First-principles data

* OsSbTe in P21/c, no. 14, 121Sb Mössbauer spectrum: r2SCAN Sb IS vs. InSb 0.25 mm/s, Sb Mössbauer quadrupole coupling constant e²qQ -13.81 mm/s, EFG tensor eigenvalue V_zz for Sb 31.5 ×10²¹ V/m², EFG asymmetry parameter η at the Sb site 0.25
* BaCu2BiSb in P4/nmm, no. 129, 121Sb Mössbauer spectrum: r2SCAN+rVV10 Sb IS vs. InSb 1.55 mm/s, Sb Mössbauer quadrupole coupling constant e²qQ -0.70 mm/s, EFG tensor eigenvalue V_zz for Sb 1.60 ×10²¹ V/m², EFG asymmetry parameter η at the Sb site 0.00
* Sc4GaSbO in Cmcm, no. 63, 121Sb Mössbauer spectrum: r2SCAN Sb IS vs. InSb 1.90 mm/s, Sb Mössbauer quadrupole coupling constant e²qQ 1.49 mm/s, EFG tensor eigenvalue V_zz for Sb -3.40 ×10²¹ V/m², EFG asymmetry parameter η at the Sb site 0.12
* Zn3Sb2(NH3)12S8·2NH3 in P-1, no. 2, 121Sb Mössbauer spectrum: r2SCAN+rVV10 Sb IS vs. InSb 2.92 mm/s, Sb Mössbauer quadrupole coupling constant e²qQ -3.93 mm/s, EFG tensor eigenvalue V_zz for Sb 8.97 ×10²¹ V/m², EFG asymmetry parameter η at the Sb site 0.52
* Sb2Si3O9 in P63/m, no. 176, 121Sb Mössbauer spectrum: r2SCAN+rVV10 Sb IS vs. InSb -5.20 mm/s, Sb Mössbauer quadrupole coupling constant e²qQ 18.07 mm/s, EFG tensor eigenvalue V_zz for Sb -41.2 ×10²¹ V/m², EFG asymmetry parameter η at the Sb site 0.00
* SrPtSb in I41md, no. 109, 121Sb Mössbauer spectrum: r2SCAN+rVV10 Sb IS vs. InSb 1.67 mm/s, Sb Mössbauer quadrupole coupling constant e²qQ 1.80 mm/s, EFG tensor eigenvalue V_zz for Sb -4.11 ×10²¹ V/m², EFG asymmetry parameter η at the Sb site 0.48
* Li2InSbBr6 in R-3, no. 148, 121Sb Mössbauer spectrum: r2SCAN+rVV10 Sb IS vs. InSb -9.73 mm/s, Sb Mössbauer quadrupole coupling constant e²qQ -0.58 mm/s, EFG tensor eigenvalue V_zz for Sb 1.32 ×10²¹ V/m², EFG asymmetry parameter η at the Sb site 0.00
* Sc4GeCSb in Cmcm, 121Sb Mössbauer spectrum: r2SCAN Sb IS vs. InSb 1.78 mm/s, Sb Mössbauer quadrupole coupling constant e²qQ 3.23 mm/s, EFG tensor eigenvalue V_zz for Sb -7.36 ×10²¹ V/m², EFG asymmetry parameter η at the Sb site 0.16
* TlSbCl6 in C2/c, 121Sb Mössbauer spectrum: r2SCAN+rVV10 Sb IS vs. InSb 4.64 mm/s, Sb Mössbauer quadrupole coupling constant e²qQ -0.55 mm/s, EFG tensor eigenvalue V_zz for Sb 1.25 ×10²¹ V/m², EFG asymmetry parameter η at the Sb site 0.13
* KZn4SbO7 in P63mc, no. 186, 121Sb Mössbauer spectrum: r2SCAN Sb IS vs. InSb 7.83 mm/s, Sb Mössbauer quadrupole coupling constant e²qQ -0.29 mm/s, EFG tensor eigenvalue V_zz for Sb 0.66 ×10²¹ V/m², EFG asymmetry parameter η at the Sb site 0.00
* LaSbTe in I4/mmm, no. 139, 121Sb Mössbauer spectrum: r2SCAN+rVV10 Sb IS vs. InSb -1.23 mm/s, Sb Mössbauer quadrupole coupling constant e²qQ 20.80 mm/s, EFG tensor eigenvalue V_zz for Sb -47.4 ×10²¹ V/m², EFG asymmetry parameter η at the Sb site 0.20
* CaNi4SbP2 in P4/mmm, 121Sb Mössbauer spectrum: r2SCAN Sb IS vs. InSb 2.28 mm/s, Sb Mössbauer quadrupole coupling constant e²qQ -1.39 mm/s, EFG tensor eigenvalue V_zz for Sb 3.17 ×10²¹ V/m², EFG asymmetry parameter η at the Sb site 0.00
* Cs2TlSbF6 in R3, no. 146, 121Sb Mössbauer spectrum: r2SCAN Sb IS vs. InSb -7.32 mm/s, Sb Mössbauer quadrupole coupling constant e²qQ 11.74 mm/s, EFG tensor eigenvalue V_zz for Sb -26.8 ×10²¹ V/m², EFG asymmetry parameter η at the Sb site 0.00
* BaRh2BiSb in P21/m, no. 11, 121Sb Mössbauer spectrum: r2SCAN Sb IS vs. InSb 1.51 mm/s, Sb Mössbauer quadrupole coupling constant e²qQ -3.43 mm/s, EFG tensor eigenvalue V_zz for Sb 7.83 ×10²¹ V/m², EFG asymmetry parameter η at the Sb site 0.70
* Li4RuSbO6 in C2, no. 5, 121Sb Mössbauer spectrum: r2SCAN Sb IS vs. InSb 6.31 mm/s, Sb Mössbauer quadrupole coupling constant e²qQ -1.19 mm/s, EFG tensor eigenvalue V_zz for Sb 2.70 ×10²¹ V/m², EFG asymmetry parameter η at the Sb site 0.53
* Cs3SbBr6 in P42/m, no. 84, 121Sb Mössbauer spectrum: r2SCAN+rVV10 Sb IS vs. InSb -9.83 mm/s, Sb Mössbauer quadrupole coupling constant e²qQ 0.98 mm/s, EFG tensor eigenvalue V_zz for Sb -2.23 ×10²¹ V/m², EFG asymmetry parameter η at the Sb site 0.06